First-principles data

When a Si atom (bonded to 4 O at 1.53 to 1.69 Å; 1.5 Å from the defect's centre; 4.0 Å into the amorphous SiO2 from the interface) at an O dangling bond (backed by one Si) (charge -1; 5.5 Å into the amorphous SiO2 from the interface) in a stack of structural model 3 of SiO₂ on (001)-oriented Si is calculated with HSE06 ΔSCF (remark: atoms' shifts narrowly missed their lab check; one small model of the interface; the frozen core made Si's shifts 12% too large in test molecules; includes this model's interface dipole), the silicon 2p core-electron binding energy relative to its average inside the Si with the defect absent is 1.03 eV.

We ran HSE06 ΔSCF on a Si atom (bonded to 1 O at 1.64 Å and 3 C at 1.88 to 1.89 Å; 2.2 Å from the defect's centre; 0.3 Å into the 4H-SiC from the interface at the C face (000-1) of 4H-SiC) at interstitial C (charge 0; 2.4 Å into the 4H-SiC from the interface at the C face (000-1) of 4H-SiC) in a stack of SiO₂ on 4H-SiC(0001) and (000-1) (remark: atoms' shifts narrowly missed their lab check; one small model of the interface; the frozen core made Si's shifts 12% too large in test molecules) and found that its Si 2p chemical shift relative to the same atom in the absence of the defect is 0.76 eV.